Relaxed structures from a DFT study of Al on Zn's site next to Li on Zn's site in ZnSe (F-43m)

They can include metastable forms, forms that only their symmetry keeps from distorting, and reference structures, such as a clean host or a free molecule. Many lattices were held, and may come from another functional. Learned potentials proposed many of the starting structures, and made any amorphous part.

A supercell with the defect (1 Al, 1 Li, 108 Se and 106 Zn atoms), relaxed in r2SCAN:
216
Lattice="0 16.9995 0 -16.9995 0 0 0 0 16.9995" pbc="T T T"
Zn -8.506 2.836 -0.001
Zn -2.842 2.842 0.029
Zn -11.334 5.658 -0.002
Zn -5.664 5.663 -0.001
Zn -8.502 8.501 -0.002
Zn -2.832 8.499 -0.001
Zn 0.001 11.32 -0.001
Zn -14.177 14.169 0.018
Se -15.609 1.392 1.385
Se -9.903 1.418 1.427
Se -4.261 1.418 1.416
Se -12.761 4.248 1.424
Se -7.082 4.252 1.416
Se -1.415 4.259 1.415
Se -15.582 7.087 1.416
Se -9.918 7.082 1.415
Se -4.25 7.083 1.416
Se -12.748 9.918 1.414
Se -7.081 9.919 1.415
Se -1.418 9.913 1.418
Se -15.582 12.733 1.423
Se -9.917 12.75 1.414
Se -4.241 12.759 1.417
Se -12.736 15.586 1.406
Se -7.087 15.58 1.417
Se -1.409 15.607 1.409
Zn -8.499 0.001 2.837
Zn -11.33 2.835 2.827
Zn -5.678 2.844 2.842
Zn -0.029 2.843 2.842
Zn -14.165 5.671 2.834
Zn -8.502 5.669 2.832
Zn -2.84 5.674 2.84
Zn -11.332 8.5 2.83
Zn -5.669 8.5 2.832
Zn 0.001 8.499 2.832
Zn -14.157 11.322 2.843
Zn -8.502 11.333 2.83
Zn -2.834 11.33 2.833
Zn -16.964 14.147 2.849
Zn -11.332 14.164 2.833
Zn -5.672 14.165 2.832
Zn -14.147 16.963 2.835
Zn -2.857 0.036 2.857
Se -12.761 1.415 4.236
Se -15.585 4.238 4.238
Se -9.917 4.25 4.249
Se -12.75 7.084 4.249
Se -7.083 7.084 4.249
Se -1.416 7.083 4.249
Se -9.916 9.916 4.248
Se -4.249 9.917 4.248
Se -12.748 12.75 4.25
Se -7.082 12.75 4.248
Se -1.417 12.758 4.241
Se -4.244 15.581 4.244
Se -7.081 1.417 4.253
Se -1.417 1.418 4.261
Se -4.25 4.251 4.25
Se -15.584 9.915 4.252
Se -15.582 15.584 4.258
Se -9.917 15.583 4.25
Zn -16.997 0 5.685
Zn -11.338 0 5.665
Zn -5.666 0.001 5.666
Zn -14.165 2.83 5.67
Zn -8.503 2.833 5.67
Zn -2.842 2.844 5.678
Zn -11.335 5.663 5.666
Zn -5.668 5.667 5.668
Zn 0.001 5.663 5.664
Zn -14.166 8.498 5.668
Zn -8.501 8.499 5.669
Zn -2.832 8.5 5.669
Zn -16.998 11.336 5.666
Zn -11.332 11.333 5.667
Zn -5.666 11.334 5.666
Zn -14.155 14.159 5.678
Zn -8.501 14.166 5.668
Zn -2.832 14.166 5.672
Se -15.58 1.417 7.09
Se -9.92 1.417 7.08
Se -4.253 1.417 7.081
Se -12.75 4.248 7.081
Se -7.083 4.25 7.083
Se -1.416 4.252 7.082
Se -15.585 7.083 7.078
Se -9.916 7.082 7.082
Se -4.249 7.084 7.083
Se -12.749 9.913 7.08
Se -7.082 9.916 7.082
Se -1.415 9.919 7.08
Se -15.584 12.749 7.083
Se -9.915 12.748 7.081
Se -4.248 12.75 7.082
Se -12.749 15.585 7.085
Se -7.078 15.583 7.078
Se -1.417 15.58 7.087
Zn -14.163 -0.001 8.519
Zn -8.498 -0.001 8.498
Zn -2.837 0.001 8.498
Zn -11.341 2.825 8.508
Zn -5.67 2.833 8.503
Zn 0.001 2.836 8.506
Zn -14.167 5.669 8.499
Zn -8.503 5.666 8.503
Zn -2.833 5.669 8.502
Zn -11.331 8.498 8.502
Zn -5.669 8.499 8.501
Zn 0.002 8.5 8.502
Zn -14.165 11.328 8.499
Zn -8.501 11.33 8.5
Zn -2.83 11.333 8.502
Zn -16.99 14.172 8.51
Zn -11.329 14.165 8.505
Zn -5.668 14.166 8.501
Se -12.747 1.416 9.925
Se -7.08 1.416 9.92
Se -1.427 1.418 9.903
Se -9.917 4.249 9.917
Se -4.249 4.25 9.917
Se -15.582 4.257 9.91
Se -12.749 7.083 9.917
Se -7.083 7.082 9.916
Se -1.415 7.082 9.918
Se -15.586 9.92 9.921
Se -9.915 9.915 9.915
Se -4.248 9.916 9.916
Se -12.751 12.741 9.907
Se -7.081 12.748 9.915
Se -1.414 12.75 9.917
Se -15.582 15.581 9.923
Se -9.909 15.584 9.909
Se -4.25 15.583 9.917
Zn -16.979 0.042 11.332
Zn -5.665 0 11.338
Zn -14.195 2.817 11.347
Zn -8.508 2.825 11.341
Zn -2.827 2.835 11.33
Zn -11.34 5.658 11.339
Zn -5.667 5.663 11.335
Zn 0.001 5.658 11.334
Zn -14.166 8.501 11.334
Zn -8.502 8.498 11.331
Zn -2.83 8.5 11.332
Zn -16.99 11.347 11.345
Zn -11.333 11.339 11.333
Zn -5.667 11.333 11.332
Zn -14.124 14.187 11.346
Zn -8.505 14.165 11.329
Zn -2.833 14.165 11.332
Zn -11.354 16.963 11.354
Se -15.584 1.414 12.737
Se -9.925 1.416 12.747
Se -12.748 4.238 12.748
Se -15.582 7.081 12.75
Se -9.917 7.083 12.749
Se -7.08 9.913 12.749
Se -1.414 9.918 12.748
Se -4.25 12.75 12.748
Se -12.749 15.577 12.749
Se -7.085 15.585 12.749
Se -1.406 15.586 12.736
Se -4.236 1.415 12.761
Se -7.081 4.248 12.75
Se -1.424 4.248 12.761
Se -4.25 7.084 12.75
Se -12.752 9.923 12.752
Se -9.907 12.741 12.751
Se -15.582 12.774 12.759
Zn -16.937 2.835 14.106
Zn -11.346 14.187 14.124
Zn -2.835 16.963 14.147
Li -14.163 0.008 14.162
Zn -8.519 -0.001 14.163
Zn -11.347 2.817 14.195
Zn -5.67 2.83 14.165
Zn -14.157 5.659 14.157
Zn -8.499 5.669 14.167
Zn -2.835 5.671 14.165
Zn -16.995 8.5 14.164
Zn -11.334 8.501 14.166
Zn -5.669 8.498 14.166
Zn -8.499 11.328 14.165
Zn -2.844 11.322 14.157
Zn -14.167 11.35 14.167
Zn -5.678 14.159 14.155
Zn -0.018 14.169 14.177
Se -12.737 1.414 15.584
Se -7.09 1.417 15.58
Se -1.385 1.392 15.609
Se -4.238 4.238 15.585
Se -15.584 4.25 15.583
Se -9.91 4.257 15.581
Se -12.75 7.081 15.582
Se -7.078 7.083 15.585
Se -1.416 7.087 15.582
Se -15.58 9.917 15.58
Se -9.921 9.92 15.586
Se -4.252 9.915 15.584
Se -7.083 12.749 15.584
Se -1.423 12.733 15.582
Se -12.759 12.774 15.582
Se -15.631 15.596 15.631
Se -9.923 15.581 15.582
Se -4.258 15.584 15.582
Zn -14.106 2.835 16.937
Zn -11.332 0.043 16.979
Zn -5.685 0 16.996
Zn -16.991 5.675 16.991
Zn -14.164 8.5 16.995
Zn -11.345 11.347 16.99
Zn -5.666 11.336 16.998
Zn -2.848 14.147 16.964
Zn -8.51 14.172 16.991
Al -16.997 16.972 16.997

A supercell with the defect (1 Li, 108 Se and 107 Zn atoms, charge -1), relaxed in r2SCAN:
216
Lattice="0 16.9995 0 -16.9995 0 0 0 0 16.9995" pbc="T T T"
Zn -11.352 0 0
Zn -5.648 0 0
Zn -14.187 2.813 0.037
Zn -8.5 2.828 0
Zn 0 5.648 0
Zn -11.331 5.668 0.001
Zn -5.668 5.668 -0.001
Zn -14.171 8.5 0
Zn -8.5 8.5 0
Zn -2.828 8.5 0
Zn -11.331 11.331 -0.001
Zn -5.668 11.331 0.001
Zn 0 11.351 0
Zn -8.5 14.171 0
Zn -2.812 14.187 0.036
Se -15.576 1.424 1.425
Se -9.919 1.415 1.415
Se -4.241 1.417 1.417
Se -7.083 4.249 1.418
Se -1.417 4.241 1.417
Se -12.741 4.259 1.416
Se -15.584 7.08 1.415
Se -9.913 7.086 1.418
Se -4.249 7.083 1.418
Se -12.75 9.917 1.418
Se -7.085 9.914 1.417
Se -1.415 9.92 1.415
Se -4.258 12.742 1.415
Se -15.582 12.759 1.417
Se -9.916 12.751 1.417
Se -12.759 15.582 1.417
Se -7.08 15.584 1.415
Se -1.422 15.577 1.422
Zn -14.187 0.036 2.813
Zn -8.5 0 2.828
Zn -16.963 2.813 2.813
Zn -11.34 2.834 2.834
Zn -5.654 2.825 2.825
Zn -14.165 5.659 2.834
Zn -8.499 5.665 2.832
Zn -2.825 5.654 2.825
Zn -11.335 8.5 2.832
Zn -5.665 8.499 2.832
Zn 0 8.5 2.828
Zn -14.175 11.346 2.825
Zn -8.5 11.335 2.832
Zn -2.834 11.341 2.834
Zn -11.346 14.175 2.825
Zn -5.659 14.165 2.834
Zn -0.036 14.187 2.812
Zn -2.812 16.963 2.812
Se -7.083 1.418 4.249
Se -1.417 1.417 4.241
Se -4.249 4.249 4.249
Se -1.417 7.083 4.249
Se -15.582 9.917 4.249
Se -12.75 12.75 4.249
Se -15.582 15.583 4.241
Se -9.916 15.582 4.249
Se -12.741 1.416 4.259
Se -15.584 4.259 4.259
Se -9.915 4.251 4.251
Se -12.749 7.084 4.251
Se -7.083 7.083 4.25
Se -9.917 9.917 4.25
Se -4.25 9.915 4.25
Se -7.084 12.749 4.25
Se -1.415 12.741 4.258
Se -4.258 15.584 4.258
Zn 0 0 5.648
Zn -11.331 0.001 5.669
Zn -5.668 -0.001 5.668
Zn -14.166 2.834 5.659
Zn -8.499 2.832 5.665
Zn -2.825 2.825 5.654
Zn -11.335 5.664 5.664
Zn -5.663 5.663 5.663
Zn 0.001 5.668 5.669
Zn -14.168 8.5 5.665
Zn -8.5 8.5 5.667
Zn -2.832 8.499 5.665
Zn -11.337 11.337 5.663
Zn -5.664 11.335 5.664
Zn -0.001 11.331 5.668
Zn -14.175 14.175 5.654
Zn -8.5 14.168 5.665
Zn -2.834 14.165 5.659
Se -15.584 1.416 7.08
Se -9.913 1.418 7.086
Se -4.249 1.418 7.083
Se -1.418 4.249 7.083
Se -12.749 4.251 7.084
Se -7.083 4.251 7.083
Se -15.581 7.086 7.086
Se -9.916 7.084 7.083
Se -4.25 7.083 7.082
Se -12.749 9.917 7.083
Se -7.083 9.916 7.083
Se -1.417 9.914 7.085
Se -9.917 12.749 7.082
Se -4.251 12.749 7.084
Se -15.582 12.751 7.083
Se -12.75 15.582 7.083
Se -7.085 15.582 7.085
Se -1.415 15.584 7.08
Zn -14.171 0 8.5
Zn -8.5 0 8.5
Zn -2.828 0 8.5
Zn -11.335 2.832 8.501
Zn -5.665 2.832 8.499
Zn 0 2.828 8.5
Zn -14.168 5.665 8.501
Zn -8.5 5.667 8.5
Zn -2.832 5.665 8.499
Zn -11.332 8.5 8.5
Zn -5.667 8.5 8.5
Zn 0 8.5 8.5
Zn -14.168 11.335 8.499
Zn -8.5 11.332 8.5
Zn -2.832 11.335 8.5
Zn -11.335 14.168 8.499
Zn -5.665 14.168 8.5
Zn 0 14.171 8.5
Se -12.75 1.418 9.916
Se -7.086 1.418 9.913
Se -1.416 1.416 9.919
Se -15.582 4.249 9.917
Se -9.917 4.251 9.917
Se -4.251 4.251 9.915
Se -12.749 7.083 9.917
Se -7.083 7.084 9.916
Se -1.418 7.086 9.913
Se -15.581 9.913 9.913
Se -9.916 9.916 9.916
Se -4.25 9.917 9.916
Se -12.749 12.749 9.915
Se -7.083 12.749 9.916
Se -1.418 12.751 9.916
Se -15.584 15.584 9.919
Se -9.913 15.582 9.913
Se -4.249 15.582 9.916
Zn -11.331 -0.001 11.331
Zn -5.668 0.001 11.331
Zn -14.175 2.824 11.346
Zn -8.501 2.832 11.335
Zn -2.834 2.834 11.34
Zn -11.337 5.662 11.337
Zn -5.664 5.664 11.335
Zn -0.001 5.668 11.331
Zn -14.168 8.499 11.335
Zn -8.5 8.5 11.332
Zn -2.832 8.5 11.335
Zn -11.335 11.335 11.335
Zn -5.663 11.337 11.337
Zn 0.001 11.331 11.331
Zn -14.166 14.165 11.34
Zn -8.499 14.168 11.335
Zn -2.825 14.175 11.346
Zn 0 0 11.351
Se -4.259 1.416 12.741
Se -7.084 4.251 12.748
Se -1.416 4.259 12.741
Se -9.917 7.083 12.749
Se -4.251 7.085 12.748
Se -12.749 9.915 12.748
Se -7.083 9.917 12.749
Se -15.584 12.741 12.741
Se -9.915 12.749 12.748
Se -12.741 15.584 12.741
Se -15.583 1.417 12.759
Se -9.917 1.418 12.75
Se -12.75 4.249 12.75
Se -15.582 7.083 12.75
Se -1.418 9.917 12.75
Se -4.249 12.751 12.75
Se -7.083 15.582 12.75
Se -1.417 15.582 12.758
Zn -8.5 0 14.171
Zn -2.813 0.036 14.186
Zn -11.346 2.824 14.175
Zn -5.659 2.834 14.165
Zn -0.037 2.813 14.187
Zn -14.175 5.653 14.175
Zn -8.501 5.664 14.168
Zn -2.834 5.659 14.165
Zn -11.335 8.499 14.168
Zn -5.665 8.5 14.168
Zn 0 8.5 14.171
Zn -14.165 11.34 14.165
Zn -8.499 11.335 14.168
Zn -2.825 11.346 14.175
Zn -16.963 14.186 14.186
Zn -11.34 14.165 14.165
Zn -5.654 14.175 14.175
Zn -14.187 16.963 14.187
Se -12.759 1.417 15.583
Se -7.08 1.416 15.584
Se -1.425 1.424 15.576
Se -15.583 4.241 15.583
Se -9.917 4.249 15.582
Se -4.259 4.259 15.584
Se -12.75 7.083 15.582
Se -7.086 7.086 15.581
Se -1.415 7.08 15.584
Se -15.584 9.919 15.584
Se -9.913 9.913 15.581
Se -4.249 9.917 15.582
Se -12.741 12.741 15.584
Se -7.083 12.751 15.582
Se -1.417 12.759 15.582
Se -15.576 15.575 15.576
Se -9.919 15.584 15.584
Se -4.241 15.583 15.582
Li -16.998 0.002 16.998
Zn -2.813 2.813 16.963
Zn -14.187 14.186 16.963
